Calculated properties

1. PtNp in Cmcm, +1% biaxial strain in the (001) plane: HSE density of states within about 0.2 eV of the Fermi energy 0.529 states/eV per atom, DOS spin polarization near E_F 12.45 %, max. atomic spin moment m_s 3.790 Bohr magnetons, total energy per atom referenced to zero strain 0.996 meV atom⁻¹, avg. in-plane stress (+ = tension) 0.546 GPa
2. Mn₂WGe in P4/mmm: WC density of states within about 0.2 eV of the Fermi energy 0.451 states/eV per atom, average Fermi velocity 3.442 10⁵ m/s
3. NbCu3 in Pm-3m: GGA-PBEsol density of states within about 0.2 eV of the Fermi energy 1.673 states/eV per atom, average Fermi velocity 1.974 10⁵ m/s, DOS spin polarization near E_F -5.51 %
4. CuCaO₂ in Cmmm, +1.5% biaxial strain in the (010) plane: OFR2 density of states within about 0.2 eV of the Fermi energy 0.271 states/eV per atom
5. Sn₂InLu in P4/nmm, +4.5% shear strain between [110] and [001]: r²SCAN-L density of states within about 0.2 eV of the Fermi energy 0.463 states/eV per atom
6. MgCd3 in Pmmn: WC density of states within about 0.2 eV of the Fermi energy 0.295 states/eV per atom
7. GaZn₂Y in Cmcm: mBEEF density of states within about 0.2 eV of the Fermi energy 0.283 states/eV per atom
8. NiYGe in P6₃/mmc, on the lattice of LaNiGe: MGGAC density of states within about 0.2 eV of the Fermi energy 0.833 states/eV per atom, DOS spin polarization near E_F -13.98 %, max. atomic spin moment m_s 0.081 Bohr magnetons